Calculated properties

With r²SCAN, we obtain for ordered Mo<sub>0.75</sub>W<sub>0.25</sub>O<sub>3</sub> [Cm, #8] a min. Mo–1NN distance of 1.723 Å and a maximum distance from Mo to its first-shell neighbors of 1.789 Å.

Calculations on C<sub>3</sub>Mo<sub>2</sub>Ti<sub>2</sub> [C2/m, #12] with r²SCAN yield a min. Mo–1NN distance of 2.092 Å and a maximum distance from Mo to its first-shell neighbors of 2.163 Å.

With r2SCAN+rVV10, we obtain for Mo<sub>2</sub>S<sub>5</sub>SeSn [Cm, #8] a min. Mo–1NN distance of 2.371 Å and a maximum distance from Mo to its first-shell neighbors of 2.796 Å.

Calculations on Mo<sub>3</sub>S<sub>2</sub>SeTe<sub>3</sub> [Cm, #8] with r2SCAN+D3(BJ) yield a min. Mo–1NN distance of 2.395 Å and a maximum distance from Mo to its first-shell neighbors of 2.736 Å.

Calculations on beta-HfMo<sub>2</sub>O<sub>8</sub> [C2/c, #15] with HSE06 yield a min. Mo–1NN distance of 1.661 Å and a maximum distance from Mo to its first-shell neighbors of 2.024 Å.

Calculations on ordered Ba<sub>0.5</sub>Sr<sub>0.5</sub>MoO<sub>4</sub> [Pm, #6] with HSE06 yield a min. Mo–1NN distance of 1.733 Å and a maximum distance from Mo to its first-shell neighbors of 1.782 Å.

With r2SCAN+D3(BJ), we obtain for ZrMoS4 [Pm] a min. Mo–1NN distance of 2.424 Å and a maximum distance from Mo to its first-shell neighbors of 2.454 Å.

With r²SCAN, we obtain for MoTa<sub>4</sub>Ti [C2/m, #12] a min. Mo–1NN distance of 2.729 Å and a maximum distance from Mo to its first-shell neighbors of 2.812 Å.